{"compound": "tetragonal (P42/nmc) Hf0.5Zr0.5O2 with W on 6.25% of the cation sites and compensating vacancies on 3.12% of the cation sites", "system": "stress-free, one quasi-random Zr15Hf14W2O64 cell", "method": "r2SCAN+rVV10", "remark": "the tetragonal cell is distorted, and is tetragonal only on average", "mean Born effective charge of W [e]": 6.58, "mean Born effective charge of Hf [e]": 5.30, "mean Born effective charge of Zr [e]": 5.38, "mean Born effective charge of O [e]": -2.63}
{"compound": "P21/c-phase HfO2 doped with tungsten (12.5% of cation sites), charge-balanced by cation vacancies (6.25% of cation sites)", "system": "stress-free, one quasi-random Hf26W4O64 cell", "method": "r2SCAN+rVV10", "mean Born effective charge of W [e]": 6.38, "mean Born effective charge of Hf [e]": 5.20, "mean Born effective charge of O [e]": -2.51}